Formula & Space group & Functional & Formation enthalpy [eV/atom] \\
\hline
FGeKO3Pb & P-6m2 & HSE06 hybrid DFT & -1.6 \\
H6PdRb2 & Fm-3m & DFT (PBEsol) & -0.3 \\